formula; space group; system; theory; volume [Å³/atom]
MnFe2; Cmcm; -2.4% biaxial strain in the (100) plane; PET-OMat-S (machine-learned potential); 10.0